DFT results

HSE06 gives the (Ag_Zn–N_O) defect complex in zinc monoxide (charge +1, spin 1/2, about Cs symmetry, nucleus: O with 4 Zn at 1.95 to 1.99 Å, 4.78 Å from the atom with the most spin, mean of 2 alike) (remark: this charge is never the stable one; the ground state is unsure) a net p spin on the atom (in its PAW sphere) of -0.013 electrons.
r2SCAN gives an O atom (bonded to 2 In and 1 Ga; 3.55 Å from the defect) at interstitial H (charge -1; as H on metal; nearest metals Ga at 1.6 Å, In at 2.0 Å, Zn at 3.0 Å, Ga at 3.1 Å and In at 3.5 Å) in amorphous In-Ga-Zn-O (In:Ga:Zn = 2:3:1) (remark: not checked against measurements; a learned potential made the glass; usually not the lowest form at this charge; includes a lasting rearrangement of the glass; without the cell's charged background, about 0.2 eV higher per unit of positive charge; with the core hole its sign may differ) an initial-state O 1s binding-energy shift (relative to its element's mean in the defect-free film) of -0.26 eV and an initial-state O 1s binding-energy shift (relative to the same atom without the defect) of 0.13 eV.